{"formula": "monoclinic hafnium(IV) oxide", "sg": "P21/c, monoclinic", "case": "Ca on the Hf site paired with Nb on the Hf site (Ca_Hf–Nb_Hf), charge -2, spin 1/2, about C1 symmetry", "xc": "HSE", "integrated spin density summed over all Ca sites [electrons]": 0.00, "integrated spin density summed over all Hf sites [electrons]": 0.04, "integrated spin density summed over all Nb sites [electrons]": 0.76, "integrated spin density summed over all O sites [electrons]": 0.20}